Relaxed structures from a DFT study of the gas-phase protolysis RuO(NH2)2F2 + NH3 → RuO(NH2)3F + HF

They can include metastable forms and fragments. Learned potentials proposed many of the starting structures.

A free molecule (2 F, 4 H, 2 N, 1 O and 1 Ru atoms, singlet), relaxed in ωB97X-D3(BJ):
10
pbc="F F F"
Ru -0.004 0.035 0.569
F -1.187 -1.378 0.152
F 1.187 1.386 -0.003
N -1.273 1.079 -0.286
H -0.959 1.921 -0.75
H -2.083 0.614 -0.675
N 1.275 -1.104 -0.133
H 2.091 -0.691 -0.565
H 0.967 -1.998 -0.494
O -0.014 0.135 2.184

A free molecule (1 F, 6 H, 3 N, 1 O and 1 Ru atoms, singlet), relaxed in ωB97X-D3(BJ):
12
pbc="F F F"
Ru -0.108 -0.148 -0.633
F -0.726 -1.966 -0.521
N -1.759 0.17 0.201
H -1.899 0.891 0.892
H -2.314 -0.662 0.355
N 0.503 1.4 0.23
H 1.456 1.497 0.55
H -0.125 2.042 0.691
N 1.498 -0.954 -0.091
H 1.443 -1.958 0.018
H 2.159 -0.508 0.528
O -0.13 0.197 -2.22

The reactants' complex (2 F, 7 H, 3 N, 1 O and 1 Ru atoms, singlet), relaxed in ωB97X-D3(BJ):
14
pbc="F F F"
Ru -0.287 0.076 1.405
F -1.316 0.051 -0.195
F 1.142 0.719 2.464
N -0.891 1.829 1.515
H -0.309 2.499 1.999
H -1.452 2.183 0.751
N 1.063 -0.6 0.359
H 0.914 -0.799 -0.636
H 2.009 -0.45 0.685
O -1.038 -0.996 2.361
N 0.232 -1.119 -2.481
H 0.101 -2.065 -2.821
H -0.662 -0.785 -2.133
H 0.493 -0.543 -3.273
